Calculated properties

r2SCAN+rVV10 run on clean (111) surface of silicon in its 2×2 adatom reconstruction, neutral Bi atom on Si's site, lateral cell area of 1.54 nm² (remark: this method missed its lab check; the reference's carrier lies at the surface, so it depends on that one's depth) finished: segregation energy from layer 6 to the adatom position, negative if favored = -2.24 eV, E_seg(L6→L1, adatom-capped), negative for favourable segregation = -1.45 eV, segregation energy from the sixth atomic layer to the top atomic layer (a threefold site), negative if favourable = -2.00 eV, energy change on moving the atom from the sixth layer to the second layer = -0.80 eV, segregation energy, 6th atomic layer → 3rd atomic layer (negative = favourable) = -0.48 eV